DFT results

According to r²SCAN+rVV10, NH₅SnPO₄F (#62) has a distance to the next valence band of 0.00 eV.
At the r2SCAN level, the Ca-Hf-Nb-Ir compound CaHfNbIr₂ (#119) shows a plasma frequency of 3.39 eV, a rms Fermi velocity of 4.24 ×10⁵ m/s, a resistivity times mean free path of 19.1 ×10⁻¹⁶ Ω m², a lowest plasma frequency of 3.32 eV, a highest plasma frequency of 3.51 eV and a resistivity times mean free path along best axis of 16.8 ×10⁻¹⁶ Ω m².
According to r²SCAN+rVV10, C6H3Ag2ClO4S (P21/c) has an electron mass within layers of 1.0 m_e, an electron density of states mass of 2.2 m_e, an effective density of conduction states at 300 K of 8.3e+19 per cm³, a distance to the next conduction band of 0.31 eV, a hole mass of 8.9 m_e and a hole mass within layers of 12 m_e.
At the r2SCAN level, Cu₄Se₃Br (#31) shows a mean Bader charge (Cu) of 0.52 e, a mean Bader charge (Se) of -0.53 e and a mean Bader charge (Br) of -0.50 e.
At the r2SCAN level, Nb₅B₂As (#140) shows a permittivity at 633 nm (ε1) of 3.4 and a permittivity at 633 nm (ε2) of 22.
According to HSE06, the Ba-Mg-Sn compound Ba₂Mg₅Sn₃ (#72) has a calculated band gap with spin-orbit coupling of 0.00 eV.
At the r²SCAN+rVV10 level, the francium mercury iodide Fr₂Hg₃I₈ (#8) shows a mean Bader basin volume (Fr) of 45.9 Å³, a mean Bader basin volume (Hg) of 28.0 Å³ and a mean Bader basin volume (I) of 49.6 Å³.
According to r2SCAN, the scandium cobalt silicide ScCoSi₂ (#71) has a nearest neighbours (Co–Si) of 2.22 Å, a nearest neighbours (Sc–Si) of 2.72 Å and a nearest neighbours (Sc–Co) of 2.89 Å.
According to r2SCAN, La3PtGa10 (Pmmm) has a mean interband ε2 from 800 to 2500 nm of 33.
According to r2SCAN, Nb₂Ta₄C₃P₃ (#15) has a plasma frequency of 4.77 eV, a rms Fermi velocity of 6.30 ×10⁵ m/s, a resistivity times mean free path of 14.2 ×10⁻¹⁶ Ω m², a lowest plasma frequency of 4.70 eV, a highest plasma frequency of 4.83 eV and a resistivity times mean free path along best axis of 14.0 ×10⁻¹⁶ Ω m².
At the r²SCAN+U level, the cesium chromium zirconium oxide CsCr₂ZrO₈ (#164) shows a magnetisation of 0.052 T and a spin polarisation at Fermi level of 100 %.
According to r2SCAN, NbFeRuSn (F-43m) has a wavelength (dip in reflectance) of 560 nm and a reflectance (dip in reflectance) of 50 %.
At the r2SCAN level, BaAg5Al7 (Imm2) shows a states at the Fermi level of 0.24 per eV per atom.
At the r²SCAN+rVV10 level, C₁₈H₁₀Cl₂N₂O₄ (#14) shows an electron density of states mass of 7.9 m_e, an effective density of conduction states at 300 K of 5.6e+20 per cm³, a distance to the next conduction band of 0.00 eV, a hole mass of 4.7 m_e, a hole density of states mass of 6.9 m_e and an effective density of valence states at 300 K of 4.6e+20 per cm³.
At the r²SCAN+rVV10 level, arsenic monosulfide (As₄S₄) (#15) shows a mean Bader basin volume (As) of 22.9 Å³ and a mean Bader basin volume (S) of 27.2 Å³.
According to HSE06, SrMoO4 (P21/c) has a calculated least direct gap of 5.79 eV and a calculated band gap with spin-orbit coupling of 5.75 eV.